First-principles data

At the GGA-PBEsol level, Co2Cu3Al2 (R3m) (+1% (0001) biaxial strain) shows an electronic DOS in a window of about ±0.2 eV centered on the Fermi energy of 0.762 states/eV per atom, a spin polarization near the Fermi level of -49.51 %, a largest atomic spin magnetic moment of 1.624 μ_B, an E_strain of 2.174 meV per atom and an average in-plane normal stress (+ tensile, − compressive) of 2.961 GPa.
At the GGA-PBEsol level, RuNi2Ge (Fm-3m) (same cell size and shape as RuNi2Sn) shows an electronic DOS in a window of about ±0.2 eV centered on the Fermi energy of 1.406 states/eV per atom, an average vF of 1.875 10⁵ m/s, a spin polarization near the Fermi level of -28.43 % and a largest atomic spin magnetic moment of 0.590 μ_B.
According to r²SCAN, CoAl (C2/m) (spins ferromagnetic) has an electronic DOS in a window of about ±0.2 eV centered on the Fermi energy of 0.620 states/eV per atom, a spin polarization near the Fermi level of -34.33 % and a largest atomic spin magnetic moment of 0.941 μ_B.
At the GGA-PBE level, AlIn3Sb2Bi2 (Fmm2) (-1% [010] uniaxial strain) shows an electronic DOS in a window of about ±0.2 eV centered on the Fermi energy of 0.293 states/eV per atom, an E_strain of 0.252 meV per atom and a uniaxial stress σ (positive in tension) of -0.268 GPa.
At the r²SCAN level, corundum-type Ti2O3 (remark: doubtful) shows an electronic DOS in a window of about ±0.2 eV centered on the Fermi energy of 0.354 states/eV per atom.
At the GGA-PBEsol level, ordered Nb0.5Ta0.5Si (Pmm2) (-2% [001] uniaxial strain) shows an electronic DOS in a window of about ±0.2 eV centered on the Fermi energy of 0.382 states/eV per atom, an average vF of 6.999 10⁵ m/s, an E_strain of 3.350 meV per atom and a uniaxial stress σ (positive in tension) of -3.459 GPa.
According to DFT-LDA, HfNb2CN2 (P3m1) (+1.5% (0001) biaxial strain) has an electronic DOS in a window of about ±0.2 eV centered on the Fermi energy of 0.393 states/eV per atom, an E_strain of 7.368 meV per atom and an average in-plane normal stress (+ tensile, − compressive) of 7.705 GPa.
According to DFT-LDA, Ru4Ir (P-3m1) (-1.5% [0001] uniaxial strain) has an electronic DOS in a window of about ±0.2 eV centered on the Fermi energy of 0.814 states/eV per atom.
According to AM05, C15 ZrV2 has an electronic DOS in a window of about ±0.2 eV centered on the Fermi energy of 1.956 states/eV per atom.
At the PBE+D3(BJ) level, InBNBi (Cm) shows an electronic DOS in a window of about ±0.2 eV centered on the Fermi energy of 0.337 states/eV per atom and an average vF of 6.798 10⁵ m/s.
At the GGA-PBE level, Pb2SrIrO6 (Fm-3m) shows an electronic DOS in a window of about ±0.2 eV centered on the Fermi energy of 0.598 states/eV per atom.
According to DFT-LDA, TiNb3Al2C2 (P3m1) (+2.4% biaxial strain in the (0001) plane, other dimensions held) has an electronic DOS in a window of about ±0.2 eV centered on the Fermi energy of 0.427 states/eV per atom.